DFT results

| compound | space group | functional | remark | mixing energy relative to Nb2Sn2S5Se3 and Mo2Sn2S5Se3 in the Cm structure [meV per atom] |
|---|---|---|---|---|
| NbMoSn2S5Se3 | Cm | rev-vdW-DF2 | doubtful: the cell and its end members may not have kept one structure | -4.021 |